Computed values

crystal & space group & theory & remark & E$_{form}$ [eV atom⁻¹] & experiment \\
\hline
γ-MoC & P$\bar{6}$m2, No. 187 & r²SCAN & - & -0.2 & formation enthalpy = -8.4 kJ/mol (simple hexagonal, 298 K) \\
hexagonal AgIn$_3$ & P$\bar{6}$m2, No. 187 & PBE+D3(BJ) & doubtful: it includes the strain energy of another functional's geometry & 0.0 & - \\
YScGaN3 & P3m1 & rVV10 & doubtful: it includes the strain energy of another functional's geometry & -1.2 & - \\
cubic Ba$_2$MgWSe$_6$ & Fm$\bar{3}$m, No. 225 & AM05 & - & -1.0 & - \\
trigonal InBPSb & P3m1, No. 156 & PET-MAD-S 1.6 (machine-learned potential) & - & 0.0 & - \\
cubic TiNb & Pm$\bar{3}$m, No. 221 & MACE-MPA-0 (machine-learned potential) & - & 0.1 & - \\
HgTe & F-43m & SCAN & - & -0.2 & formation enthalpy = -33.9 kJ/mol (298 K) \\
orthorhombic Mg$_4$H$_3$F$_5$ & Imm2, No. 44 & GGA-PBE & - & -2.2 & - \\
Zr2TaC3 & P-3m1 & rev-vdW-DF2 & - & -1.0 & - \\
beta-PbO$_2$ & P4$_2$/mnm, No. 136 & MACE-MPA-0 (machine-learned potential) & - & -1.0 & formation enthalpy = -277.4 kJ/mol, or -0.9584 eV/atom (plattnerite, 298.15 K) \\
rock-salt CaTe & - & r²SCAN & - & -1.9 & formation enthalpy = -263.6 kJ/mol, or -1.366 eV/atom (B1, 298.15 K) \\
Heusler MgNi$_2$Sn & - & MACE-MPA-0 (machine-learned potential) & - & -0.3 & - \\